Simulation summary

- P42/mnm MnF2(100) on Pm-3m SrTiO3(110): r²SCAN+rVV10 work of separation W_sep 1.59 J m-2, shortest distance across the interface 1.92 angstrom, potential step due to the interface dipole 0.37 eV
- Cmcm CaAg(001) on Pm-3m KZnF3(110): r²SCAN+rVV10 (remark: this method failed a lab check: work of separation) work of separation W_sep 1.23 J m-2
- Pd(001)/CaO(001) interface: r²SCAN+rVV10 (remark: this method failed a lab check: a work of adhesion's change between two substrates) work of separation W_sep 1.21 J m-2, work of adhesion Wad (at most 2γ_metal) 1.21 J m-2, Young's contact angle 115 °
- Pnma Sr3GeO(010) on P-1 HfZrO4(001) [baddeleyite (001)]: r²SCAN+rVV10 work of separation W_sep 1.65 J m-2, shortest distance across the interface 1.93 angstrom, potential step due to the interface dipole -0.99 eV